DFT results

[r²SCAN on r²SCAN+rVV10 geometries] pristine tungsten (110) substrate, surface W atom (bonded to 10 W, and to C and Ru of the adsorbate; 0.1 Å above the adsorbate-free surface's top heavy atom) beside intact adsorbed Ru(EtCp)2, coverage 0.88 per nm² (remark: partly dissociated, with a bond stretched by over 18%): ground-state Bader charge of W = 0.25 e, final-state partial charge on W from Bader analysis, including the charge of the core hole = -0.34 e